Calculations on the gas-phase DEA pathway from HfCl(NH2)3 to the fragment anion NH2⁻ and its neutral counterpart HfCl(NH2)2 with r²SCAN-D4//ωB97X-D3(BJ) (remark: not checked against measurements) yield a thermochemical threshold energy at 0 K of 3.89 eV.

With ωB97M-V//ωB97X-D3(BJ), we obtain for the gas-phase dissociative ionization e⁻ + MoCp(CO) → MoCp⁺ + CO + 2 e⁻ (remark: not checked against measurements; a ground state's spin is unsure) a thermochemical threshold energy at 0 K of 7.79 eV.

Calculations on the gas-phase ion-pair formation e⁻ + MoOCl(OMe) → MoOCl⁻ + OCH3⁺ (rearranged) + e⁻ with r²SCAN-D4//ωB97X-D3(BJ) (remark: not checked against measurements; a ground state's spin is unsure) yield a thermochemical threshold energy at 0 K of 10.17 eV.

Calculations on the gas-phase dissociative electron attachment e⁻ + SiF3(hfac) → SiF3⁻ + hfac (hfac: hexafluoroacetylacetonato) with ωB97M-V//ωB97X-D3(BJ) (remark: not checked against measurements) yield a thermochemical threshold energy at 0 K of 2.17 eV.

With PBE0-D3(BJ)//ωB97X-D3(BJ), we obtain for dissociative ionization of gas-phase RuF6 by electron impact to give RuF5⁺ + F + 2e⁻ (remark: not checked against measurements) a thermochemical threshold energy at 0 K of 13.84 eV.

With r²SCAN-D4//ωB97X-D3(BJ), we obtain for the gas-phase dissociative ionization e⁻ + GeMe3(OCH2CF3) → GeMe2(OCH2CF3) + CH3⁺ + 2 e⁻ (remark: not checked against measurements) a thermochemical threshold energy at 0 K of 13.29 eV.

Calculations on the gas-phase dissociative electron attachment e⁻ + 1-C4H8 → CH3CHCHCH2 + H⁻ (parent molecule: 1-butene) with r²SCAN-D4//ωB97X-D3(BJ) (remark: not checked against measurements) yield a thermochemical threshold energy at 0 K of 2.56 eV.

With r²SCAN-D4//ωB97X-D3(BJ), we obtain for the gas-phase dissociative ionization e⁻ + n-C3F7OCF=CF2 → CF3CFCF2OCFCF2 + F⁺ + 2 e⁻ (parent molecule: perfluoro(propyl vinyl ether)) a thermochemical threshold energy at 0 K of 22.35 eV.

With ωB97M-V//ωB97X-D3(BJ), we obtain for the gas-phase dissociative ionization e⁻ + YH(NHMe)2 → Y(NHMe)2⁺ + H + 2 e⁻ (remark: not checked against measurements) a thermochemical threshold energy at 0 K of 8.34 eV.

With PBE0-D3(BJ)//ωB97X-D3(BJ), we obtain for the gas-phase dissociative ionization e⁻ + MnMe(CO)3 → MnMe(CO)2⁺ + CO + 2 e⁻ (remark: not checked against measurements; a ground state's spin is unsure) a thermochemical threshold energy at 0 K of 7.40 eV.

Calculations on the gas-phase dissociative ionization e⁻ + LiCp → Li⁺ + Cp + 2 e⁻ with B2GP-PLYP-D3(BJ)//ωB97X-D3(BJ) (remark: not checked against measurements) yield a thermochemical threshold energy at 0 K of 9.12 eV.

Calculations on the gas-phase dissociative ionization e⁻ + InMe2(GeH3) → InMe(GeH3) + CH3⁺ + 2 e⁻ with CCSD(T)//ωB97X-D3(BJ) (remark: not checked against measurements) yield a thermochemical threshold energy at 0 K of 12.48 eV.